[HSE06 hybrid DFT] triclinic ordered Ga1.75Al0.25O3 (P-1): theoretical band gap with spin-orbit coupling = 4.38 eV, density = 5.67 g/cm³, energy above competing phases = 2 meV/atom